Computed values

| Crystal | Symmetry | System | Functional | E_form [eV/atom] |
|---|---|---|---|---|
| BaPt5As | P4/mmm | - | DFT (r2SCAN) | -0.22 |
| La1 Mg1 Pd1 | P6̄2m, No. 189 | - | DFT (r2SCAN) | -0.66 |
| Cu13 Li3 | Amm2, No. 38 | - | DFT (r2SCAN) | -0.01 |
| As15 N1 P16 Si16 Zn16 | C2, No. 5 | ISPIN = 1 | r²SCANh | -0.35 |